Computed values

r2SCAN meta-GGA gives Al substituting for Hg (site 2 of 4) in BeHg2Te3 (P1) (1 in 8) a theoretical largest E_g near the Fermi energy of 0.525 eV and a theoretical gap between the highest occupied and lowest unoccupied levels of 0.000 eV.

r2SCAN-L predicts that a neutral As-on-P antisite (site 2 of 3) in In8P3As5 (R3m) (48-atom cell, from the pure elements) (remark: doubtful: it includes the strain energy of another functional's geometry) has a formation energy of -0.02 eV.

r2SCAN meta-GGA predicts that Ir(Ge) in Ge (P-3m1) (1 out of 36) (remark: doubtful) has an energy of substitution of 0.66 eV.

HSE06 hybrid DFT gives Mn(Ti) in ilmenite TiNiO3 (with 7.14% manganese) (remark: not the ground state) a unit-cell parameter a of 5.013 angstrom, a unit-cell parameter c of 13.78 angstrom, a mean distance between the dopant and its 6 nearest neighbours of 1.912 angstrom and a change in average atomic volume of -0.423 %.

r2SCAN meta-GGA gives N(B) in alpha-MoB2 (with 6.25% nitrogen) a density of states within about 0.4 eV of the Fermi energy of 0.351 states/eV per atom.

r2SCAN meta-GGA gives Sn substituting for Al in Mg3ZnAl3 (P63/m) (1 in 12) a density of states within about 0.4 eV of the Fermi energy of 0.370 states/eV per atom.

DFT (PBEsol) predicts that a neutral Ni-on-Cd antisite in La2NiCdSb4 (P-4m2) (32-atom cell, from the pure elements) has a formation energy of -0.22 eV.

DFT (PBEsol) gives Ga2Cu3Mg (P6_3/mmc) a lowest zone-center optical phonon frequency (negative if imaginary) of 46.41 cm^-1.

DFT-LDA gives B2 InRh a density of states within about 0.4 eV of the Fermi energy of 0.522 states/eV per atom.

DFT (PBEsol) predicts that In(Mn) in HfMnMgSe4 (Imma) (1 out of 4) (remark: doubtful: the moment doesn't fit the electron count, so bands are partly filled on this k-mesh) has a density of states within about 0.4 eV of the Fermi energy of 0.235 states/eV per atom, a spin polarisation near the Fermi level of 3.84 %, a total spin magnetic moment of the cell of 4.954 μB and a maximum spin magnetic moment on a single atom of 4.253 μB.

HISS gives the (1 1 0) YLa2Mg surface (P4mm) (10.4 Å thin film) an electron work function of 3.00 eV.

BLYP gives Rh substituting for In in Ni3In (P63/mmc) (1 in 6) a density of states within about 0.4 eV of the Fermi energy of 1.248 states/eV per atom and a maximum spin magnetic moment on a single atom of 0.321 μB.